HSE06 predicts that an Al vacancy near the SiO2/Al0.25Ga0.75N interface, polar faces of Al0.25Ga0.75N (Al0.25Ga0.75N side of interface 2, the N-face (000-1) of Al0.25Ga0.75N facing SiO2, 1.4 Å in, 4 N neighbours) (remark: one site in one model; shallow levels aren't counted; the defect moves or rebonds away from this site; includes a wider rearrangement of the stack) has an equilibrium charge state with EF = E_VBM of Al0.25Ga0.75N of 3 e and a favored charge state under n-type-limit conditions, EF = EC of Al0.25Ga0.75N of -3 e.